DFT results

GGA-PBEsol run on PtCs₂P₂ (space group Cmcm), neutral interstitial He (Heᵢ), 30-atom cell, from the pure elements finished: E_form = 0.4 eV
PET-OMat-S (machine-learned potential) run on Al₂Ga₂PSbAs₂ (space group Pm) finished: bulk modulus B0 = 61 GPa
r2SCAN meta-GGA run on GaZn₂Ag (space group R3m), (112̄0) facet, 8.7 Å film finished: computed energy gap = 0.0 eV
GGA-PBEsol run on La6RhSn2 (space group P-62m) (remark: without LO-TO splitting) finished: ω_max(Γ) = 132 1/cm
GGA-PBEsol run on Ni₂Pt₃Fe₇ (space group P2/m), neutral vacancy on the Fe sublattice (V_Fe) (site 2 of 5), 24-atom cell, from the pure elements finished: E_form = 1.7 eV
HSEsol run on CuTeSe (space group P2₁3), (1 1 0) facet, 8.9 Å film finished: computed energy gap = 0.0 eV [expt.: bulk CuTeSe (phase not stated): band gap 0 eV (a metal, no gap)]
r²SCAN+rVV10 run on Mo6C5 (space group C2/m) finished: volume per atom = 11 Å^3/atom
HSE06 hybrid DFT run on CaS2O6, sheet finished: ionisation energy = 9.3 eV